OH⁻-mediated Si–N bond breaking in the Si(OH)3-NH2 cluster model of silicon nitride in water, microsolvated by 4 extra waters, 1 mol/L etchant, associative route
functional: r²SCAN-D4/SMD//B3LYP-D4
remark: this method missed its lab check; ωB97M-V's Si-N barriers are far below those from measured etch rates
Gibbs energy of activation at 25 °C taken as the largest increase from the reactants or any preceding minimum: 53.4 kJ/mol
log10 of the pseudo-first-order Eyring rate constant per bond in s⁻¹ at 25 °C and 1 mol/L etchant: 3.4

Si-O bond breaking by HF2⁻(aq) in SiO2 modeled as a Si(OH)F2-OSi(OH)3 cluster, microsolvated by 3 extra waters, 1 mol/L etchant, associative route
functional: PBE0-D3(BJ)/SMD//B3LYP-D4
remark: this method missed its lab check
Gibbs energy of activation at 25 °C taken as the largest increase from the reactants or any preceding minimum: 51.4 kJ/mol
log10 of the pseudo-first-order Eyring rate constant per bond in s⁻¹ at 25 °C and 1 mol/L etchant: 3.8

aqueous-phase H3O⁺-promoted hydrolysis of the Si–O linkage in Si(CH3)3-OSi(CH3)3, direct reaction in 1 M etchant without forming an adduct, 3 extra explicit solvent waters
functional: r²SCAN-D4/SMD//B3LYP-D4
remark: this method missed its lab check; a structure keeps a stray imaginary mode; probably too high, as the hydronium must stay beside the bond
Gibbs energy of activation at 25 °C taken as the largest increase from the reactants or any preceding minimum: 94.6 kJ/mol
log10 of the pseudo-first-order Eyring rate constant per bond in s⁻¹ at 25 °C and 1 mol/L etchant: -3.8

aqueous cleavage of the B-N bond of B(NH2)(OH)-NHB(NH2)2 (a cluster model of boron nitride) by HF with H3O⁺, 3 additional explicit water molecules, 1 M preassociated etchant, associative pathway
functional: r²SCAN-D4/SMD//B3LYP-D4
remark: this method missed its lab check; probably overstates the barrier, as another protonated group would leave first; rough, as its top isn't a saddle
Gibbs energy of activation at 25 °C taken as the largest increase from the reactants or any preceding minimum: 63.8 kJ/mol
common logarithm of the transition-state theory (TST) rate per bond per second with 1 molar pre-associated etchant at 25 °C: 1.6

Si–O bond cleavage in SiH3–OSiH3 (HSQ cluster model) by H2O in aqueous solution, model with 3 extra explicit waters, reacting associatively in pure water
functional: DLPNO-CCSD(T)/CBS//B3LYP-D4 plus ωB97M-V/SMD solvation
remark: this method missed its lab check
Gibbs energy of activation at 25 °C taken as the largest increase from the reactants or any preceding minimum: 101.7 kJ/mol
log10 of the pseudo-first-order Eyring rate constant per bond in s⁻¹ at 25 °C in pure water: -5.0

Ge–O bond cleavage in Ge(OH)3-OSiH3 (a cluster model of SiGe oxide) by aqueous HF2⁻, 3 additional explicit H₂O, etchant at 1 mol L⁻¹, alternative pathway (associative) rather than the lowest found
functional: PBE0-D3(BJ)/SMD//B3LYP-D4
remark: this method missed its lab check; the vibrations don't confirm a saddle
Gibbs energy of activation at 25 °C taken as the largest increase from the reactants or any preceding minimum: 38.6 kJ/mol

Si-H bond breaking in SiF3-H (etch species: OH⁻, solvent: water), 3 additional explicit H₂O, etchant at 1 mol L⁻¹, alternative pathway (associative) rather than the lowest found
functional: DLPNO-CCSD(T)/CBS//B3LYP-D4 plus ωB97M-V/SMD solvation
remark: this method missed its lab check; rough, as a constrained structure stands in for a saddle
Gibbs energy of activation at 25 °C taken as the largest increase from the reactants or any preceding minimum: 109.8 kJ/mol

Si-Ge bond breaking by OH⁻(aq) in SiGe modeled as a SiF3-GeH3 cluster, microsolvated by 3 extra waters, 1 mol/L etchant, associative route
functional: ωB97M-V/C-PCM//B3LYP-D4
remark: this method missed its lab check; ωB97M-V's barriers for Ge and SiGe are far above those from measured etch rates
Gibbs energy of activation at 25 °C taken as the largest increase from the reactants or any preceding minimum: 45.7 kJ/mol
log10 of the pseudo-first-order Eyring rate constant per bond in s⁻¹ at 25 °C and 1 mol/L etchant: 4.8